DFT results

MACE-MPA-0 (machine-learned potential) gives the (110) surface of ScTaGaAl [Pmm2] (4.7 Å film) a surface energy σ of 1.36 J m⁻².

PET-OMAD-S (machine-learned potential) predicts that the (11-20) face of Ge$_{2}$SiC [R3m] (8.8 Å film) has a surface energy σ of 0.86 J m⁻².

Measurements on SiC (hexagonal, P63mc) find a mean surface energy of 3 J/m². non-SCC DFTB (tight binding) predicts that the (11-20) face of silicon carbide [R-3m] (4.6 Å film) has a surface energy σ of 2.61 J m⁻².

DFT-PBEsol predicts that the (111) face of L12 MgAg$_{3}$ [Pm-3m] (4.7 Å film) has a surface energy σ of 0.95 J m⁻².

DFT-PBE predicts that the (110) face of chalcopyrite cadmium silicon arsenide [I-42d] (8.5 Å film) has a surface energy σ of 0.50 J m⁻².

MEAM (force field) predicts that the (100) face of D022 VNi$_{3}$ (8.7 Å film) has a surface energy σ of 2.08 J m⁻².

DFT (LDA) predicts that the (110) face of Nb$_{2}$RuPt [P4/mmm] (6.0 Å film) (remark: doubtful: it includes the strain energy of another functional's geometry) has a surface energy σ of 2.90 J m⁻².

DFT (r2SCAN) gives the (110) surface of fluorite-type LaH2 [Fm-3m] (9.9 Å film) (remark: doubtful: it includes the strain energy of another functional's geometry) a surface energy σ of 0.94 J m⁻².

rigid-ion Morse (force field) gives the (100) face of MgZn$_{3}$O$_{4}$ [Imm2] (8.6 Å film) a surface energy σ of 1.15 J m⁻².

WC gives the (100) face of ZrCuSiAs [P4/nmm] (7.3 Å film) (remark: doubtful: it includes the strain energy of another functional's geometry) a surface energy σ of 1.76 J m⁻².

DFT (LDA) predicts that the (110) face of zincblende boron nitride (5.1 Å film) (remark: doubtful: it includes the strain energy of another functional's geometry) has a surface energy σ of 3.29 J m⁻².

DFT-PBEsol gives the (001) face of LiAlSi [P4/nmm] (19.9 Å film) a surface energy σ of 0.42 J m⁻².

DFT (LDA) gives the (11-20) face of CdHgSSe [P3m1] (8.4 Å film) a surface energy σ of 0.34 J m⁻².

PW91 gives the (10-10) face of hafnium nitride [P6$_{3}$/mmc] (5.4 Å film) (remark: doubtful: it includes the strain energy of another functional's geometry) a surface energy σ of 2.12 J m⁻².

DFT-PBEsol gives the (010) face of Co$_{4}$SiGe$_{3}$ [Cm] (5.5 Å film) a surface energy σ of 1.96 J m⁻².

DFT (LDA) predicts that the (100) surface of rutile VO2 [P42/mnm] (11.5 Å film) (remark: doubtful: it includes the strain energy of another functional's geometry) has a surface energy σ of 1.09 J m⁻².